[r²SCAN] rubidium thallium platinum oxide Rb3Tl3PtO8 in R-3m: Rb 4p orbital occupancy per atom = 5.9, occupied Rb 4p band center relative to the valence band maximum = -10.33 eV, Tl 6s orbital occupancy per atom = 0.9, occupied Tl 6s band center relative to the valence band maximum = -5.29 eV, Tl 6p orbital occupancy per atom = 0.7, occupied Tl 6p band center relative to the valence band maximum = -3.23 eV
[r²SCAN] tantalum iridium aluminum carbide Ta3IrAl2C in Fd-3m: C 2p orbital occupancy per atom = 3.3, occupied C 2p band centre relative to EF = -4.94 eV
[r²SCAN] ordered SrPt3Sb0.5As0.5 in Pmmn: minimum Pt–As interatomic distance = 2.44 Å, minimum Pt–Sb interatomic distance = 2.58 Å, minimum Sr–Pt interatomic distance = 3.17 Å
[r²SCAN+rVV10] C10H12Cl2O4 in P21/c: volume per atom = 9.9 A^3/atom
[HSE] NbFe4Ir in F-43m: calculated bandgap energy = 0.00 eV
[HSE] rubidium cerium dysprosium sulfide Rb3CeDy2S6 in C2/m (remark: 4f levels left out): calculated Eg^dir = 2.95 eV
[r²SCAN+U] CaMn3O5 in P21/m: ratio of bulk to shear moduli (K/G) = 2.08, vl = 6.81 km s⁻¹, shear sound velocity = 3.68 km s⁻¹, Debye velocity = 4.11 km s⁻¹, TD = 551 K, minimum phonon thermal conductivity = 1.6 W m⁻¹ K⁻¹
[r²SCAN+rVV10] C18H13AuFP in P-1: H 1s orbital occupancy per atom = 0.7, occupied H 1s band center relative to the valence band maximum = -5.98 eV, F 2p orbital occupancy per atom = 5.3, occupied F 2p band center relative to the valence band maximum = -5.82 eV
[r²SCAN] Ca8N5 in F-43m: number of electrons outside the atoms per formula unit = 0.54
[r²SCAN+rVV10 shifted to the HSE06 gap] KLiBaBr4 in P21/m: direct optical absorption onset E_onset at 1 μm⁻¹ = 5.70 eV, calculated excess of the optical onset over the energy gap = 0.37 eV, direct optical absorption onset E_onset at 10 μm⁻¹ = 6.39 eV, direct absorption coefficient at 589 nm = 0.00 per μm, ideal solar cell efficiency for a 0.5 μm thick absorber with direct absorption only = 0.0 %
[r²SCAN] Ag5Br5F2 in C2/m: ⟨q_Bader⟩(Ag) = 0.69 e, ⟨q_Bader⟩(Br) = -0.38 e, ⟨q_Bader⟩(F) = -0.76 e
[HSE] Cd3TeO6 in P21/c: calculated Eg^dir = 2.38 eV, calculated band gap in the presence of spin-orbit coupling = 2.38 eV, calculated min. direct gap (incl. SOC) = 2.38 eV